BaCaPb (#129) by PBE with spin-orbit coupling -> inversion energy by PBE (negative if inverted) -0.13 eV